Formula  Space group  Case  Functional  Remark  Lattice thermal conductivity at 300 K (free paths limited by boundaries to 20 nm) [W/(m K)]  Lattice thermal conductivity at 300 K (free paths limited by boundaries to 100 nm) [W/(m K)]  Lattice thermal conductivity at 300 K (free paths limited by boundaries to 1000 nm) [W/(m K)]
3C-SiC  F-43m  Cr_C center, charge +2, 2 unpaired electrons, Cr relaxed off the site, like an interstitial beside a vacancy, no free-carrier scattering, 1e20 defects/cm³  r²SCAN + T-matrix and Boltzmann transport  this method missed its lab check on dopants that give free carriers; the defect's scattering is probably a little low; leaves out scattering by the defect's spin or reorientation; may not be converged in the phonon mesh; rough, as a distortion around the defect is nearly unstable; the force constants are rough  24.1  42.9  60.6